Calculated properties

Cu2FeGeS4 [Pmn21]
functional: r2SCAN
electric field gradient Vzz at Cu: -1.39 ×10²¹ V/m²
copper electric field gradient (EFG) asymmetry parameter: 0.51
magnitude of the Cu quadrupole coupling constant: 7.39 MHz
highest-frequency Cu NQR line: 3.85 MHz
electric field gradient Vzz at Fe: -12.5 ×10²¹ V/m²
iron electric field gradient (EFG) asymmetry parameter: 0.23

Cu3Ga2Sr [Cmcm]
functional: r2SCAN
400–700 nm absorption cross section per volume of a sphere in water in the small-particle limit: 21 μm²/μm³
700–1350 nm absorption cross section per volume of a sphere in water in the small-particle limit: 4.9 μm²/μm³

La2Ir3Sn [R-3m]
functional: r2SCAN
worst-axis resistivity scaling figure of merit ρ0 × λ: 16.8 ×10⁻¹⁶ Ω m²

Cu2In2Ti3 [Cmmm]
functional: r2SCAN
DOS at the Fermi level: 0.45 per eV per atom

Na2Mg2F7 [Fd-3m]
functional: r2SCAN
cell volume per atom: 12 Å^3/atom

NbSc6Te2 [P-62m]
functional: r2SCAN
electric field gradient Vzz at Nb: 8.41 ×10²¹ V/m²
niobium electric field gradient (EFG) asymmetry parameter: 0.00
magnitude of the Nb quadrupole coupling constant: 65.0 MHz
highest-frequency Nb NQR line: 10.8 MHz
electric field gradient Vzz at Te: -1.72 ×10²¹ V/m²
tellurium electric field gradient (EFG) asymmetry parameter: 0.00

BaCaP2Zn [Cmc21]
functional: r2SCAN+rVV10
electron effective mass along the c axis: 0.34 mₑ
electron mass parallel to the a-axis: 0.36 mₑ
b-axis electron effective mass: 4.0 mₑ

Al2NiTi6 [P-62m]
functional: r2SCAN
DOS at the Fermi level: 0.96 per eV per atom

At3Gd [R-3]
functional: HSE06
theoretical direct band gap: 3.43 eV
bandgap calculated with spin–orbit coupling (SOC): 2.18 eV

Zr7Ir2Te2 [Imm2]
functional: r2SCAN
CIE 1976 lightness: 76
CIELAB a* (+ red, − green): 0.00
CIE 1976 b* coordinate: 3
CIELAB chroma: 3

CrO4P [Pnma]
functional: r2SCAN+U
first-order pressure coefficient of the electronic gap: 30.6 meV/GPa
theoretical band-gap deformation potential dE_g/d ln V: -2.75 eV
theoretical volume deformation potential of the minimum direct band gap: -2.43 eV
d ln μ/d ln V of the magnetic moment μ: 0.03
K: 89.9 GPa

F9K3Li2Nb [P-3m1]
functional: HSE06
theoretical energy gap: 2.3 eV

As2La [I41/amd]
functional: r2SCAN
DOS at the Fermi level: 0.29 per eV per atom

Al5Co4Ta [P4/mmm]
functional: r2SCAN
abs(m_spin) on Co (SOC): 0.60 μB

KAgFeBr5 [C2/c]
functional: HSE06
theoretical direct band gap: 1.71 eV

Pd6Y5 [Cmmm]
functional: r2SCAN
unscreened free-electron (Drude) plasma energy: 3.70 eV
lowest bare plasma energy over all polarisations: 3.18 eV
lowest plasmon energy ħω_pl: 10.79 eV
LSPR quality factor −ε′/ε″ (λ = 633 nm): 0.07
solar energy absorption of an opaque layer: 44 %
daylight transmittance of a 10 nm film: 31 %